1. SnNi2Y2 (space group P4/mbm, No. 127), (100) slab, 10.9 Å film: GGA-PBEsol specific surface energy 1.46 J/m^2